{"compound": "LaMo2Tc2Si2", "space_group": "Cmmm", "method": "r²SCAN", "volume per atom [Å3/atom]": 18}